Simulation summary

[DFT-r2SCAN] La2Co2BC3 (space group No. 1) (remark: doubtful: the average over energy may be far from the value at the Fermi level itself, and can even change the other way): density of states within about 0.4 eV of the Fermi energy = 0.482 states/eV per atom
[DFT-r2SCAN] Ba2SrMgO (space group No. 123), point defect Ba_Mg^{0}, periodic cell with 30 atoms: density of states within about 0.4 eV of the Fermi energy = 0.761 states/eV per atom
[DFT-r2SCAN] CoNiGe4 (space group No. 69), point defect V_Ni^{0}, periodic cell with 24 atoms: density of states within about 0.4 eV of the Fermi energy = 0.384 states/eV per atom
[DFT-r2SCAN] YZn12 (space group No. 12), point defect Ga_Zn (site 3 of 3), 1 of 24 replaced: density of states within about 0.4 eV of the Fermi energy = 0.199 states/eV per atom
[DFT-PBEsol] Ag7Al (space group No. 2), point defect V_Ag^{0} (site 4 of 4), periodic cell with 24 atoms: density of states within about 0.4 eV of the Fermi energy = 0.284 states/eV per atom
[DFT (LDA)] Nb2VCr (space group C2): density of states within about 0.4 eV of the Fermi energy = 1.119 states/eV per atom
[optPBE-vdW] Mg5Sc3 (space group No. 65), point defect Ta_Sc (14-fold site), 1 of 12 replaced: density of states within about 0.4 eV of the Fermi energy = 0.865 states/eV per atom
[DFT-HSE06] Ba5Ga2Al3Sn (space group No. 187): density of states within about 0.4 eV of the Fermi energy = 0.344 states/eV per atom
[DFT-PBEsol] TiWN2 (space group No. 156): density of states within about 0.4 eV of the Fermi energy = 0.574 states/eV per atom
[vdW-DF-C09] Ca3Au8Si3 (space group No. 2), point defect Si_Au^{0} (site 4 of 4), periodic cell with 28 atoms: density of states within about 0.4 eV of the Fermi energy = 0.348 states/eV per atom
[r²SCAN+SOC] SrMgPdZn (space group No. 160), point defect Pd_Mg^{0}, periodic cell with 32 atoms: density of states within about 0.4 eV of the Fermi energy = 0.435 states/eV per atom
[rev-vdW-DF2] O3-NaTiS2 (space group R-3m), neutral Ti vacancy, 28-atom cell: density of states within about 0.4 eV of the Fermi energy = 0.400 states/eV per atom
[SG4] CoPdCuSn (space group P3m1), Al substituting for Co, 1 in 9: density of states within about 0.4 eV of the Fermi energy = 0.896 states/eV per atom
[DFT-HSE06] Ta2MoMnRu2 (space group No. 107): density of states within about 0.4 eV of the Fermi energy = 0.538 states/eV per atom
[r²SCAN-L] TaMo15Ga8C8 (space group No. 156): density of states within about 0.4 eV of the Fermi energy = 0.590 states/eV per atom
[DFT-HSE06] WTlOBr4 (space group No. 12): density of states within about 0.4 eV of the Fermi energy = 0.397 states/eV per atom